First-principles data

Compound & System & Theory & Remark & log₁₀(D / cm² s⁻¹) in charge state +1 at 100 °C & log₁₀(D / cm² s⁻¹) in charge state +1 at 200 °C & log₁₀(D / cm² s⁻¹) in charge state +1 at 300 °C & log₁₀(D / cm² s⁻¹) in charge state +1 at 400 °C \\
\hline
H interstitial in low-density amorphous InGaZnO$_{4}$ (4.75 g/cm³) & 168-atom supercell, sample 4 & r2SCAN + transition-state theory & a learned potential made the glass; the activation energy is too high, to judge by measurements & -19.0 & -15.3 & -12.9 & -11.2 \\